Computed values

* GeSe, isolated sheet, in-plane εxx = εyy = -2%: DFT-PBEsol (remark: without LO-TO splitting) highest Γ-point phonon frequency 231 cm-1
* HfO4Si (space group F-43m, No. 216): hybrid DFT (HSE06) computed smallest direct gap 6.311 eV
* Mn2FeNi (space group P2/m), +0.8% biaxial strain in the (001) plane: MEAM (force field) elastic strain energy 1.225 meV/atom, average in-plane normal stress (+ tensile, − compressive) 2.020 GPa
* Cu3InO2 (space group Pmma, No. 51): SevenNet-l3i5 (machine-learned potential) heat of formation -0.46 eV per atom
* Pb3SSe2 (space group P-3m1, No. 164): DFT-PBE C33 73.65 GPa, C44 42.00 GPa, polycrystalline Poisson's ratio ν (Hill average) 0.256, longitudinal wave velocity of the polycrystalline aggregate 3.372 km/s, speed of sound (shear waves, polycrystal) 1.930 km/s, Debye temperature from elastic constants 207.4 K
* InO3Sc (space group R32, No. 155), under 8 GPa pressure: HSEsol computed smallest direct gap 4.899 eV
* rock-salt GaN (space group Fm-3m): DFT-PBEsol relative energy vs. the wurtzite polymorph 340.1 meV/atom
* BInPSb (space group P3m1, No. 156): DFT-PBE volume 22.3 Å^3/atom